Simulation summary

compound  system  functional  remark  zero-point energy correction to the forward activation energy, with hydrogen [eV]  zero-point energy correction to the forward activation energy, with deuterium [eV]  ZPVE correction to the reverse reaction barrier with H [eV]  zero-point contribution to the barrier of the back reaction with deuterium [eV]  ZPE correction to ΔE_rxn with ordinary hydrogen (protium) [eV]  zero-point energy correction to the reaction energy, with deuterium [eV]
threefold-coordinated Si atom bonded to two Si and one O, close to the HfSiO4/Si(001) interface  0.6 Å into the Si from interface 2, the lower (001) face of Si against HfSiO4, total charge +1, reaction: Si-H + H in a bond of the channel → bare Si + H2  r2SCAN  one path at one site in one model; only H's modes are counted; the same calculation in HSE06 missed its lab check  -0.136  -0.096  -0.100  -0.071  -0.035  -0.025
an N dangling bond (backed by two Si) near the interface of Si3N4 on the polar faces of Al0.25Ga0.75N  5.2 Å into the amorphous Si3N4 from interface 1, the metal face, (0001), of Al0.25Ga0.75N against Si3N4, total charge +1, reaction: N-H + H on an anion → bare N + H2  r2SCAN  one path at one site in one model; the bonds that change differ from those named; a lower spin state wasn't relaxed; only H's modes are counted; not checked against measurements  -0.322  -0.228  -0.062  -0.044  -0.261  -0.184
near-interface N-Si2 dangling bond in the Si3N4/Si(001) system  1.6 Å into the amorphous Si3N4 from interface 1, total charge +1, reaction: among the atoms of N-H + H on an anion, a step that breaks Si-Si, N-H and N-H and forms Si-N, Si-H and N-H  r2SCAN  one path at one site in one model; a more direct path may be much lower; more than one step, with one saddle converged; only H's modes are counted; not checked against measurements  -0.246  -0.174  -0.162  -0.114  -0.084  -0.060
missing O atom near the interface of amorphous Al2O3 with amorphous InGa3Zn2O8  1.2 Å into the amorphous Al2O3 from interface 1, total charge +2, reaction: H in the O vacancy + H on a nearby anion → the vacancy + H2  r2SCAN  one path at one site in one model; may include a change elsewhere in the stack; only H's modes are counted; not checked against measurements  -0.160  -0.113  -0.065  -0.046  -0.095  -0.067
defect-free O site near the all-amorphous interface of HfO2 on InGa3Zn2O8  0.2 Å into the amorphous HfO2 from interface 1, total charge +1, reaction: O-H → H on another O, sought towards the channel's middle  r2SCAN  one path at one site in one model; only H's modes are counted; not checked against measurements  -0.137  -0.097  -0.142  -0.100  0.005  0.004
C dangling bond (backed by three Si, a C adatom over a second-layer C) near the interface of nitrided SiO2 on the polar faces of 4H-SiC  0.5 Å into the amorphous SiO2 from interface 1, the Si face, (0001), of 4H-SiC against nitrided SiO2, total charge +1, reaction: C-H + H in a bond of the channel → bare C + H2  r2SCAN  one path at one site in one model; the bonds that change differ from those named; an end point may not be fully relaxed; more than one step, with one saddle converged; the path dips below its end; only H's modes are counted; the same calculation in HSE06 missed its lab check  -0.137  -0.097  0.083  0.059  -0.220  -0.156
N3≡Ga• dangling bond near the SiO2/GaN(1-100) interface  0.7 Å into the GaN from interface 1, total charge 0, reaction: Ga• + H2 → Ga-H + H  r2SCAN  one path at one site in one model; the end was held apart, and is no minimum; a doubtful saddle; no saddle lies above both ends; only H's modes are counted; not checked against measurements  -0.137  -0.097  0.000  0.000  -0.137  -0.097
SiO2 on biaxially strained Si0.75Ge0.25(110) (in-plane lattice constant of Si)  Si dangling bond (backed by three Si, a centre of the Pb family) near the interface, 0.9 Å into the Si0.75Ge0.25 from interface 1, total charge 0, reaction: Si• + H2O → Si-OH + H  r2SCAN  one path at one site in one model; the bonds that change differ from those named; the released atom ends up bonded, not free; only H's modes are counted; not checked against measurements  -0.204  -0.144  -0.115  -0.082  -0.089  -0.063
missing O atom near the interface of amorphous SiO2 with amorphous InGaZnO4  1.3 Å into the amorphous InGaZnO4 from interface 1, total charge 0, reaction: the O vacancy + H2 → 2 H on its cations  r2SCAN  one path at one site in one model; only H's modes are counted, with one too many at the saddle; not checked against measurements  -0.044  -0.031  -0.034  -0.024  -0.009  -0.007
an O vacancy near the interface of amorphous HfO2 on amorphous SiO2 (model 2)  1.0 Å into the amorphous HfO2 from interface 1, total charge +1, reaction: H in the O vacancy → the vacancy + H on a nearby anion  r2SCAN  one path at one site in one model; only H's modes are counted; not checked against measurements  -0.048  -0.034  -0.159  -0.113  0.111  0.079
arsenic dangling bond with two Ga back-bond neighbors near the interface between Al2O3 and As-terminated GaAs(001)  0.7 Å into the GaAs from interface 1, the upper As-terminated (001) face of GaAs against Al2O3, total charge 0, reaction: among the atoms of As• + HF, a step that breaks As-As, O-Al and F-H and forms As-H, As-As and Al-F  r2SCAN  one path at one site in one model; a more direct path may be much lower; may include a change elsewhere in the stack; the start was held apart, and is no minimum; only H's modes are counted; not checked against measurements  -0.012  -0.009  0.019  0.014  -0.031  -0.022
Si(001)/Si4O5N2 system  Si dangling bond (backed by three Si, a centre of the Pb family) near the interface, 0.9 Å into the Si from interface 1, total charge 0, reaction: Si-H → bare Si + H on a nearby anion  r2SCAN  one path at one site in one model; only H's modes are counted; the same calculation in HSE06 missed its lab check  -0.064  -0.045  -0.156  -0.110  0.092  0.065